Q: What does harmonic transition-state theory on r2SCAN+rVV10//rev-vdW-DF2 give for the elementary step BH₃* → BH₂* + H* on N(CH₃)₂-covered Mo(321) with 3.6 preadsorbed N(CH₃)₂ per nm² (simulation cell of 1.11 nm² in the surface plane) (remark: the same calculation in rev-vdW-DF2 missed its lab check on clean surfaces' barriers; the layer rearranges into a higher form than its reference, and a lower one may exist)?
A: The 300 °C reverse rate constant per site at unit coverages, log10(k/s⁻¹) is 6.9.

Q: What does DFT (PBEsol) give for the band of the Si-H stretch of SiH bonded to three Rh (one mode per cell) at the reacting site after the step SiH2Cl* → SiH2* + Cl* (earlier: SiH2Cl2 dissociates at its bond to Cl) on Rh(111) with no preadsorbed species (lateral cell size 1.0 nm²) (remark: the product may have lower forms)?
A: The average length of the bonds undergoing the stretching vibration is 1.506 angstrom.